Computed values

With G0W0+BSE, we obtain for monoclinic F₆NO₂P (space group C2/m) a lowest direct exciton binding energy of 3.199 eV, an EX (lowest bright state) of 7.559 eV and a 589 nm refractive index with excitonic contributions included of 1.370. Calculations on trigonal Mo₂S₄Te₂V (space group P3m1) (with the lattice vectors of WMo₂S₄Te₂) with rev-vdW-DF2 yield a net magnetization of 0.1 Bohr magnetons per atom. Calculations on cubic Ca₆HfS₈ (space group Fm3̄m) (-1.5% uniaxial deformation along [111]) with GGA-PBEsol yield a calculated lowest direct band-gap energy E_dir of 2.017 eV. Calculations on Nb8Fe (space group Fmmm) (at 8 GPa) with HSE yield a density of states within about 0.2 eV of the Fermi energy of 0.744 states/eV per atom. Calculations on hexagonal Al₄CaPt₆Sr (space group P6/mmm) with HSE yield a Voigt–Reuss–Hill shear modulus of 75.31 GPa, a VRH Young's modulus of 191.6 GPa, a C11 of 235.3 GPa, a C12 of 67.77 GPa, a C13 of 100.2 GPa and a C33 of 264.3 GPa. Calculations on hexagonal Al₃Au₂Hf₃Ir (space group P6̄2m) (at a pressure of 12 GPa) with r²SCAN yield a density of states within about 0.2 eV of the Fermi energy of 0.406 states/eV per atom. Calculations on orthorhombic La₄O₈Pd (space group Cmmm) with HSE (remark: doubtful) yield a hole effective mass (harmonic mean over directions) of 2.608 mₑ. With r²SCAN0, we obtain for rhombohedral CdIn₂O₆Si (space group R3) (+4.5% uniaxial deformation along [0001]) a calculated lowest direct band-gap energy E_dir of 3.928 eV.